Calculated properties

r2SCAN+rVV10 gives a (012)-oriented CuHgTeBr surface (space group Pmma) a surface formation energy of 0.33 J/m².

r2SCAN+rVV10 gives a (10-3)-oriented (COS)(CO2)7 surface (space group P21) a surface formation energy of 0.13 J/m².